Simulation summary

At the r2SCAN ΔSCF level, C incorporated on the O sublattice (C_O) in rutile stannic oxide (charge +2, atom: Sn with 3 O at 2.02 to 2.32 Å and 1 C at 2.10 Å, 1.2 Å from the defect) (remark: such values missed their lab check, which had only other elements) shows an EB(Sn 3d) − EB(Sn 3d, perfect crystal) of 0.24 eV, an initial-state contribution to the Sn 3d core-level shift relative to the perfect crystal of 0.81 eV and a final-state contribution to the Sn 3d core-level shift relative to the perfect crystal of -0.57 eV.
According to r2SCAN on r2SCAN+rVV10 geometries, a surface Cl atom (bonded to Al; level with the surface's top heavy atom; one of 7 alike) of chlorinated α-Al2O3(0001), with 5.1 terminal Cl and 5.1 bridging OH per nm² has a Bader atomic charge q(Cl) in the electronic ground state of -0.80 e and a QTAIM charge of Cl in the presence of the core hole, including the hole's charge of 0.05 e.
At the transition-state theory on r2SCAN+rVV10 (no better than guessing on published processes) level, the initial uptake of (ethylcyclopentadienyl)(pyrrolyl)ruthenium after the inhibitor acetylacetone (enol) (100 Pa; a full layer wherever it stays) on bare Ru(0001) versus methylated amorphous SiO2 (a model of SiOCH), with 2.8 Si-CH3 and 1.4 OH per nm² (precursor at 10 Pa) (remark: this method missed its lab check on sticking probabilities; first steps on ideal surfaces, not a film's selectivity; one patch of a glass that a learned potential made; the limits are for a further step that takes 1 s or no time; the slab may have a lower form; this approach missed its lab check on selectivity; uptake on Ru(0001) is rough) shows a lower limit of log10 of the uptake-rate ratio Ru(0001)/SiOCH at 150 °C of -4.6, a lower limit of log10 of the uptake-rate ratio Ru(0001)/SiOCH at 250 °C of -4.7, a lower limit of log10 of the uptake-rate ratio Ru(0001)/SiOCH at 350 °C of -4.6, an upper end of the range of log10(rate on Ru(0001) / rate on SiOCH) for uptake at 150 °C of -2.5, an upper end of the range of log10(rate on Ru(0001) / rate on SiOCH) for uptake at 250 °C of -2.9 and an upper end of the range of log10(rate on Ru(0001) / rate on SiOCH) for uptake at 350 °C of -3.1.
At the r2SCAN+rVV10 level, the reaction Si-O + H2O → Si-OH + H-O of one molecule with one Si-O bond in regular-density glassy SiO₂ (structure created by bond switching) (one bond selected for low ETS, r = 1.62 Å, CN(attacked Si) = 4 O, CN(leaving O) = 2 Si, θ(Si–O–Si) = 122°) (remark: this method missed its lab check on reaction energies; the glass is a bond-switching model; the attacked bond doesn't fully break) shows an energy of reaction from the separated gas molecule and glass, negative when energetically favored of -0.08 eV.
According to hybrid DFT (HSE06), a native Hf interstitial (Hfᵢ) in m-hafnia (charge +3, spin 1/2, about C1 symmetry, nucleus: Hf with 7 O at 2.06 to 2.19 Å, 3.28 Å from the atom with the most spin) (remark: hardly checked against measurements for such a metal; the orbital term is left out, and may be large; the isotropic part lacks core polarization) has a principal component of A(¹⁷⁷Hf) with the smallest absolute value of 5.92 MHz, a ¹⁷⁷Hf principal hyperfine coupling constant (middle by magnitude) of 6.03 MHz and a principal component of A(¹⁷⁷Hf) with the largest absolute value of 6.59 MHz.
According to transition-state theory on ωB97M-V//PBE0-D3(BJ), the gas-phase reaction TeH(OMe) → Te + MeOH (remark: not checked against measurements; the products need a change of spin) has a log10 of the high-pressure-limit rate constant in s⁻¹ at 200 °C of -5.4, a log10 of the high-pressure-limit rate constant in s⁻¹ at 300 °C of -2.2 and a log10 of the high-pressure-limit rate constant in s⁻¹ at 400 °C of 0.1.
At the r2SCAN + T-matrix and Boltzmann transport level, Br on N's site in wurtzite AlN in P63mc (charge +2, no free-carrier scattering, 1e20 defects/cm³, averaged over directions) (remark: this method missed its lab check on dopants that give free carriers; the defect's scattering is probably a little low) shows a lattice thermal conductivity κL at 300 K including only the force-constant perturbation of the defect of 194 W/m-K.
At the transition-state theory on rev-vdW-DF2//r2SCAN+rVV10 level, the reaction HfCl4 → HfCl2* + Cl* + Cl* (in which further bonds part too) on Ta(110) (clean surface) (surface cell area 1.23 nm², p = 10 Pa) (remark: this method missed its lab check on sticking probabilities; a higher saddle may lie on the way; other bonds change too) shows a log10(k_rev/s⁻¹) at 250 °C of 10.1.